According to TPSS, HfTiSi (Pnma) has a density of states within about 0.4 eV of the Fermi level of 0.926 states/eV per atom.
According to DFT-LDA, the Se_S defect (site 2 of 3) in Y6SiS5 (C2/m) (20% Se substitution) has a density of states within about 0.4 eV of the Fermi level of 0.389 states/eV per atom.
According to rev-vdW-DF2, the Va_V (q = 0) defect (next to 2 Rh and 6 V) in V8Rh (I4/mmm) (27-atom simulation cell) has a density of states within about 0.4 eV of the Fermi level of 1.238 states/eV per atom.
At the vdW-DF-cx level, a neutral Cr-on-Nb antisite in Nb2CrMn (P4/mmm) (32-atom cell) shows a density of states within about 0.4 eV of the Fermi level of 0.732 states/eV per atom.